* Al2MgO4 spinel in No. 227, N-on-O substitution: DD-RSH-CAM r_min(N–O), charge state q = +2 1.41 Å, nitrogen displacement from the lattice site in the +2 charge state 0.94 Å, r_min(N–Mg), charge state q = +1 2.00 Å, nitrogen displacement from the lattice site in the +1 charge state 0.31 Å, r_min(N–Al), charge state q = 0 1.94 Å, nitrogen displacement from the lattice site in the 0 charge state 0.02 Å
* HfO2 in Pca21, N on O's site, on the 4a site with 3 Hf + 1 O neighbours at a mean 2.21 Å: DD-RSH-CAM r_min(N–O), charge state q = +2 1.39 Å, nitrogen displacement from the lattice site in the +2 charge state 1.01 Å, r_min(N–O), charge state q = +1 1.51 Å, nitrogen displacement from the lattice site in the +1 charge state 0.35 Å, r_min(N–Hf), charge state q = 0 2.10 Å, nitrogen displacement from the lattice site in the 0 charge state 0.02 Å
* hexagonal La2O3, interstitial N: r²SCAN r_min(N–O), charge state q = +3 1.29 Å, r_min(N–O), charge state q = +2 1.38 Å, r_min(N–O), charge state q = +1 1.26 Å, r_min(N–O), charge state q = 0 1.34 Å, r_min(N–O), charge state q = -1 1.40 Å
* bixbyite Y2O3, N-on-O substitution: DD-RSH-CAM r_min(N–O), charge state q = +3 1.24 Å, nitrogen displacement from the lattice site in the +3 charge state 1.15 Å, r_min(N–O), charge state q = +2 1.38 Å, nitrogen displacement from the lattice site in the +2 charge state 0.96 Å, r_min(N–Y), charge state q = 0 2.30 Å, nitrogen displacement from the lattice site in the 0 charge state 0.10 Å
* fluorite CeO2, N-on-O substitution: DD-RSH-CAM (remark: this charge state isn't settled) r_min(N–O), charge state q = +5 1.24 Å, nitrogen displacement from the lattice site in the +5 charge state 2.36 Å, r_min(N–O), charge state q = +4 1.34 Å, nitrogen displacement from the lattice site in the +4 charge state 2.42 Å, r_min(N–O), charge state q = +3 1.24 Å, nitrogen displacement from the lattice site in the +3 charge state 0.27 Å
* wurtzite BeO in P63mc, N on O's site: HSE06 r_min(N–O), charge state q = +4 1.30 Å, nitrogen displacement from the lattice site in the +4 charge state 1.61 Å, r_min(N–O), charge state q = +3 1.26 Å, nitrogen displacement from the lattice site in the +3 charge state 1.27 Å, r_min(N–O), charge state q = +2 1.43 Å, nitrogen displacement from the lattice site in the +2 charge state 0.72 Å
* ferroelectric LiTaO3 in R3c, N on O's site: DD-RSH-CAM r_min(N–O), charge state q = +5 1.22 Å, nitrogen displacement from the lattice site in the +5 charge state 1.52 Å, r_min(N–O), charge state q = +4 1.33 Å, nitrogen displacement from the lattice site in the +4 charge state 1.55 Å, r_min(N–Ta), charge state q = -1 1.87 Å, nitrogen displacement from the lattice site in the -1 charge state 0.04 Å
* YAG (Al5Y3O12), interstitial N: HSE06 (remark: this charge state isn't settled) r_min(N–O), charge state q = +3 1.24 Å, r_min(N–O), charge state q = +2 1.33 Å, r_min(N–O), charge state q = 0 1.35 Å, r_min(N–O), charge state q = -1 1.47 Å, r_min(N–Al), charge state q = -3 1.78 Å
* t-ZrO2, N-on-O substitution: DD-RSH-CAM (remark: this charge state isn't settled) r_min(N–O), charge state q = +1 1.45 Å, nitrogen displacement from the lattice site in the +1 charge state 0.05 Å, r_min(N–Zr), charge state q = -1 2.05 Å, nitrogen displacement from the lattice site in the -1 charge state 0.11 Å
* α-Al2O3, interstitial N: DD-RSH-CAM r_min(N–O), charge state q = +3 1.39 Å, r_min(N–O), charge state q = +1 1.21 Å, r_min(N–O), charge state q = 0 1.34 Å, r_min(N–O), charge state q = -1 1.45 Å
* α-Ga2O3 in No. 167, N-on-O substitution: DD-RSH-CAM (remark: this charge state isn't settled) r_min(N–O), charge state q = +5 1.23 Å, nitrogen displacement from the lattice site in the +5 charge state 1.65 Å, r_min(N–O), charge state q = +3 1.45 Å, nitrogen displacement from the lattice site in the +3 charge state 1.65 Å, r_min(N–Ga), charge state q = 0 1.95 Å, nitrogen displacement from the lattice site in the 0 charge state 0.06 Å
* ZnInGaO4 in R3m, interstitial N: HSE06 r_min(N–O), charge state q = +3 1.22 Å, r_min(N–O), charge state q = +2 1.32 Å, r_min(N–O), charge state q = +1 1.24 Å, r_min(N–O), charge state q = 0 1.33 Å